{"compound": "TiN(111), with a full layer of F in the places of the next N versus amorphous SiO2 with 4.1 OH per nm²", "system": "initial uptake of tricarbonyl(trimethylenemethane)ruthenium after the inhibitor (dimethylamino)trimethylsilane (100 Pa; a layer with a one-molecule gap in each cell wherever it stays), precursor at 10 Pa", "method": "transition-state theory on rev-vdW-DF2//r2SCAN+rVV10 (no better than guessing on published processes)", "remark": "this method missed its lab check on sticking probabilities; first steps on ideal surfaces, not a film's selectivity; one patch of a glass that a learned potential made; the limits are for a further step that takes 1 s or no time; the reference surface relaxed to a lower form; the slab has a lower form; this approach missed its lab check on selectivity; uptake on F-covered TiN may be too high; uptake on SiO2 is rough", "lower limit of log10 of the uptake rate on F-covered TiN over that on SiO2 (250 °C)": -2.2, "upper limit of log10 of the uptake rate on F-covered TiN over that on SiO2 (250 °C)": 0.3}